DFT results

[TASK] SiC [P42/mnm], -1% uniaxial strain along [100]: calculated bandgap energy = 2.89 eV [measured: unstrained SiC (6H, P63mc): band gap 3.0 eV (300 K)]
[vdW-DF3-opt2] NbAs [I41md], +1% biaxial strain in the (110) plane: lowest zone-center optical phonon frequency (negative if imaginary) = 144.0 cm⁻¹
[DFT (PBEsol)] Al1 Cs2 Sc1 Te4 [C2], (001)-plane biaxial strain: +3%, cell clamped out of plane (remark: without LO-TO splitting): highest-frequency Γ mode without LO–TO splitting = 332 cm⁻¹
[HSE06 hybrid DFT] Al3 Cu1 Hf3 Si2 [P-62m]: mean density of states in a window of roughly ±0.2 eV centred on E_F = 0.213 states/eV per atom
[HSE06 hybrid DFT] GaVO4 [P2/c], on the lattice of InVO4: calculated direct gap E_g,dir = 2.909 eV
[r2SCAN meta-GGA] Cu4 Ir1 Ni1 [P4/mmm]: lattice parameter a = 2.600 angstrom, unit-cell edge length c = 10.51 angstrom, density = 11.81 g/cc, average nearest-neighbor distance = 2.504 angstrom
[HSEsol] cotunnite HfO2 [Pnma], -1% axial strain in the [010] direction: calculated direct gap E_g,dir = 4.764 eV [measured: unstrained HfO2 (phase not stated): smallest direct gap 5.9 eV]
[r2SCAN meta-GGA] Cs3 K1 Li2 P2 [Pm]: cell volume per atom = 33.8 Å3/atom
[HLE17] theta-Al2O3 [C2/m], -1% (001) biaxial strain: calculated bandgap energy = 5.73 eV [measured: unstrained Al2O3 (θ, C2/m): band gap 7.4 eV]
[MACE-MPA-0+D3(BJ) (machine-learned potential)] Cu8 O1 Se3 [F-43m]: Γ-point frequency of the computational cell's topmost phonon branch = 456.4 cm⁻¹
[DFT (PBEsol)] Ge1 Mg2 O4 [Fd-3m]: ΔH_f = -2.45 eV atom⁻¹
[DFT-LDA] ZnAl2O4 spinel [Fd-3m], -2.25% axial strain in the [110] direction: energy difference ΔE with respect to the unstrained lattice = 4.631 meV/atom, uniaxial stress (tension positive) = -6.943 GPa